In-Ga-Zn oxide (amorphous, 1:2:1 metal atomic ratio), O atom (neighbours Ga at 1.92 Å (which has 4 O), In at 2.14 Å (4 O), In at 2.17 Å (6 O); 1.97 Å from the defect) at an O vacancy with one H 3.7 Å away (charge 0; as H on metal; the missing O was bonded to 1 In and 2 Ga; the metals nearest to the vacant site are In at 1.7 Å, Ga at 1.8 Å, In at 2.7 Å, Ga at 2.8 Å and Ga at 3.2 Å)
functional: r²SCAN
remark: not checked against measurements; a learned potential made the glass; it may ionize in a larger cell; this form is never the stable one in HSE06
¹⁷O a_iso: -66.0 MHz
¹⁷O hyperfine principal value (smallest in magnitude): -50.0 MHz
principal ¹⁷O hyperfine coupling constant of intermediate magnitude: -51.0 MHz
principal ¹⁷O HFCC (largest in magnitude): -96.0 MHz

In-Ga-Zn oxide (amorphous, 1:1:4 metal atomic ratio), O atom (neighbours Ga at 1.87 Å (which has 3 O), Zn at 1.95 Å (4 O), Zn at 1.95 Å (4 O); 3.22 Å from the defect) at an O vacancy with one H 2.5 Å away (charge 0; as H on metal; the missing O was bonded to 1 In, 1 Ga and 2 Zn; the metals nearest to the vacant site are Ga at 1.8 Å, Zn at 2.1 Å, In at 2.4 Å, Zn at 2.5 Å and Ga at 3.3 Å)
functional: HSE06 on r²SCAN geometries
remark: not checked against measurements; a learned potential made the glass; this form is never the stable one in HSE06
¹⁷O a_iso: -48.2 MHz
¹⁷O hyperfine principal value (smallest in magnitude): -34.9 MHz
principal ¹⁷O hyperfine coupling constant of intermediate magnitude: -35.2 MHz
principal ¹⁷O HFCC (largest in magnitude): -74.5 MHz